[SevenNet-0 (machine-learned potential)] Al3Co4Mo (#123) (remark: without LO-TO splitting): highest zone-center phonon frequency = 312 cm-1
[DFT-PBEsol] Cd2Zn2S3Se (R3m) (remark: without LO-TO splitting): highest zone-center phonon frequency = 326 cm-1
[PET-OMAD-S (machine-learned potential)] Al4N3P (#6), +3% (001) biaxial strain, out-of-plane dimension fixed (remark: without LO-TO splitting): highest zone-center phonon frequency = 668 cm-1
[DFT (r2SCAN)] GeHfO8Si2 (#71) (remark: without LO-TO splitting): highest zone-center phonon frequency = 938 cm-1